According to HSE06, near-interfacial V_O defect with one S atom added, a-Al2O3 on a-SiO2 (within non-crystalline Al2O3, 0.6 Å from interface no. 1) (remark: one site in one model) has a net spin moment (charge state 0) of 0.00 μB, a length of the S atom's shortest bond, to Si (charge state 0) of 2.050 Å and an intrinsic atomic orbital (IAO) charge of the S atom (charge state 0) of -0.44 e.